Y₂Fe₁₂Co₅ [R-3m], (10-10)-oriented surface | DFT (r2SCAN) | E_vac − E_F 3.81 eV